1. gas-phase reaction Si(OCH3)3(CH2CH2CH3) + Si(NH2)4 → Si(NH2)3(NHSi(OCH3)2(CH2CH2CH3)) + CH3OH, second reactant: a molecular model of an amino group; surface modeled: silicon nitride: PW6B95-D3(BJ)//ωB97X-D3(BJ) (remark: not checked against measurements) ΔH of reaction at 298 K 29.7 kJ mol⁻¹
2. gas-phase reaction PF3 → PF2 + F: ωB97M(2)//PBE0-D3(BJ) molar reaction enthalpy at 298 K 545.8 kJ mol⁻¹
3. gas-phase reaction cyclo[C(O)CH2CHCHCHCHCHCH] → cyclo[C(O)CHCHCHCHCHCHCH] + H: PBE0-D3(BJ) (remark: a species has a lower, rearranged form) molar reaction enthalpy at 298 K 343.7 kJ mol⁻¹, reaction entropy at 298 K and 1 bar 116 J/(mol K)
4. gas-phase reaction SiF(CH3)3 → SiF(CH2)(CH3) + CH4: ωB97M-V//PBE0-D3(BJ) (remark: not checked against measurements) molar reaction enthalpy at 298 K 238.6 kJ mol⁻¹
5. gas-phase reaction Al(CH3)2Cl → Al(CH2)Cl + CH4: optB88-vdW//PBE0-D3(BJ) (remark: not checked against measurements) molar reaction enthalpy at 298 K 269.0 kJ mol⁻¹
6. the gas-phase reaction MoH2Cp2 + C6H5OH → MoH(OC6H5)Cp2 + H2, second reactant: a molecular model of a phenolic hydroxyl; surface modeled: an oxidised carbon mask, or a resist: PBE0-D3(BJ)//ωB97X-D3(BJ) (remark: not checked against measurements) ΔH of reaction at 298 K 11.3 kJ mol⁻¹
7. gas-phase reaction Al(CH3)3 + cyclo[NHSiH2NHSiH2] → Al(NHSiH2NHSiH2CH3)(CH3)2, second reactant: a molecular model of a silazane ring of two Si; surface modeled: silicon nitride: PW6B95-D3(BJ)//ωB97X-D3(BJ) (remark: not checked against measurements; the new group bends back onto the metal, which a surface may not allow; a structure keeps a stray imaginary mode) ΔH of reaction at 298 K -161.6 kJ mol⁻¹
8. metathesis reaction GaF3 + Zn(C2H5)2 → Ga(C2H5)F2 + Zn(C2H5)F in the gas phase: PBE0-D3(BJ)//ωB97X-D3(BJ) (remark: not checked against measurements) ΔH of reaction at 298 K -60.8 kJ mol⁻¹